DFT (PBEsol) predicts that monoclinic MgAgCa2 [P2_1/m] has a density of states within about 0.4 eV of the Fermi level of 0.767 states/eV per atom.